DFT results

formula; system; theory; average Bader charge on the bonded O neighbours prior to recoil [e]
fluorinated α-Al2O3(1-102) with 8.2 terminal F and 8.2 bridging F per nm²; recoil ejection of AlF from the surface, outward-normal kick to the whole AlF group, 3 Al-O and 2 Al-F bonds to the surface, Al 1.57 Å below the highest atom, 1.22 nm² cell, 0 K; r2SCAN; -1.66